Simulation summary

formula, case, functional, remark, out-of-plane IR intensity per cell [km/mol]
amorphous SiO2 with 4.1 OH per nm², "band of the symmetric C-H stretch of CH2 bonded to two C (mixed with the symmetric C-H stretch of CH3 bonded to O; one mode per cell) at the reacting site after the step O-H* + Si(nPr)(OMe)3 → O-Si(nPr)(OMe)2* + MeOH, 1.5 nm² cell", rev-vdW-DF2, "not checked against measurements; one small patch, and a learned potential made the glass; the product may have lower forms", 7.0
"Si(100)-(2×1), with one H on each dimer atom", "band of the rock of CH3 bonded to Si (mixed with the antisymmetric Si-C stretch of CH3 bonded to Si; the 3rd highest in wavenumber of 3 such; 3 modes per cell) at the reacting site after the step Si-H* + SiMe3(NMe2) → Si-SiMe3* + HNMe2, 1.2 nm² cell", rev-vdW-DF2, not checked against measurements; the product may have lower forms, 1.1